compound; system; theory; remark; result
a free-standing (111) film of 4 cation layers cut from polar orthorhombic (Pca21) Hf0.5Zr0.5O2; polar axis c, Hf and Zr in alternate planes, bare; one-shot HSE06 on r2SCAN+rVV10 orbitals and geometries; "not checked against measurements; includes the effect of the field from its faces' net charge"; "surface excess energy per unit area relative to the parent crystal, averaged over both sides 1.269 J/m²; energy above the bulk monoclinic (P21/c) polymorph 515.5 meV per cation"
freestanding (111)-oriented film of cubic HfO2 (P-43m, 2 cation layers thick); bare surfaces; PBEsol on r2SCAN+rVV10 geometries; "not checked against measurements; the film left that phase as it relaxed, and what it became depends on the search"; "surface excess energy per unit area relative to the parent crystal, averaged over both sides 1.120 J/m²; energy above the bulk monoclinic (P21/c) polymorph 931.5 meV per cation; magnitude of the vacuum-level step across the film 0.00 eV"
a free-standing (0001) film of 2 cation layers cut from wurtzite (P63mc) AlN; 2×2 cell, with 1 × (N³⁻ added on the positive face and N³⁻ taken off on the negative face) per 33 Å² cell, faces named by its polarization as cut; PBEsol on r2SCAN+rVV10 geometries; "not checked against measurements; unsure, as the film's gap is nearly or fully closed in r2SCAN+rVV10; the film left that phase as it relaxed, and what it became depends on the search; the phase may yet survive in DFT"; "surface excess energy per unit area relative to the parent crystal, averaged over both sides 3.065 J/m²; formation energy E_f with respect to bulk wurtzite (P63mc) 1593.8 meV per cation; vacuum level difference between the polar faces (positive minus negative) 0.41 eV"
substrate-free ZrO2 film with a thickness of 5 cation layers, cut parallel to the (111) plane of the polar Pca21 crystal; polar c axis, -3% in-plane biaxial strain, unpassivated, face labels refer to the polarization before relaxation; LDA on r2SCAN+rVV10 geometries; "not checked against measurements; the film left that phase as it relaxed, and what it became depends on the search"; "slab excess energy over the equally strained bulk, divided by the combined area of both faces 1.197 J/m²; relative energy (unstrained monoclinic P21/c bulk taken as zero) 389.1 meV per cation; vacuum level difference between the polar faces (positive minus negative) 0.00 eV"
isolated GeO2(001) slab of 2 cation planes built from the α-PbO2-like Pbcn phase; orientation given in the axes of a 4.3 × 5.3 × 4.8 Å cell, both faces clean; HSE06 on r2SCAN+rVV10 geometries; "not checked against measurements; the film left that phase as it relaxed, and what it became depends on the search"; "surface excess energy per unit area relative to the parent crystal, averaged over both sides 0.740 J/m²; ΔE vs. bulk rutile (P42/mnm) 643.8 meV per cation; magnitude of the vacuum-level step across the film 0.00 eV"